At the LDA on r2SCAN+rVV10 geometries level, an unsupported 6-cation-layer HfO₂ (001) slab cleaved from the antipolar Pbca phase (indexed on a 10.0 × 5.2 × 5.0 Å cell, bare, doped with 2 N for O and 1 O vacancy per 52 Å² cell, dopants in the outermost cation layer) (remark: the same calculation in r2SCAN+rVV10 missed its lab check; includes a rearrangement of a face with the dopants in the middle) shows a segregation energy from the film's middle (negative if favorable) of -1.115 eV per N.